Calculations on the reaction O(surface) + 2 HF(g) → 2 F(surface) + H2O(g) on surface obtained from bare a-Al2O3 by exchanging 7.2 O per nm² for 2 F apiece (1.11 nm² cell) with RPA@PBEsol//r²SCAN+rVV10 (remark: not checked against measurements; a rebuilt layer, which a real surface needn't reach; one patch of a glass that a learned potential made; the slab may be too thin) yield a mean energy of reaction for building up this coverage from zero of -1.85 eV.

With transition-state theory on rev-vdW-DF2//r²SCAN+rVV10, we obtain for the reaction Ge2H6(g) + H* → GeH3* + GeH4(g) (exchange with a surface group; the molecule's Ge atom gives one of its own H atoms to the leaving group, and takes the surface's) at a surface Si atom on H-covered Si0.5Ge0.5(001)-2×1, coherently strained to Si (−2.0% in-plane strain) (2.36 nm² cell) (remark: not checked against measurements; a lower path may exist; one random arrangement of the alloy) a log10[k(800 °C)/s⁻¹], starting from the adsorbed state of 5.8.

With scalar-relativistic r²SCAN, we obtain for an isolated pair of neutral Na and Cd atoms (lowest electronic state found, classical scattering by the repulsive part of the potential, Cd striking Na at rest, by laboratory energy) (remark: not checked against measurements) a cross-section for nuclear stopping at an energy of 589 eV of 596 eV Å², a cross-section for nuclear stopping at an energy of 1767 eV of 1050 eV Å², a cross-section for nuclear stopping at an energy of 5890 eV of 1720 eV Å² and a cross-section for nuclear stopping at an energy of 17669 eV of 2440 eV Å².

Calculations on one He atom in amorphous Si3N4 (at one cell's lowest site, centred 2.61 Å from the nearest atom of the undisturbed glass, closest contact He to N 2.63 Å) with rev-vdW-DF2 on r²SCAN+rVV10 geometries (remark: not checked against measurements; a learned potential made the glass) yield an incorporation energy relative to the isolated gas species (negative if bound) of 0.14 eV.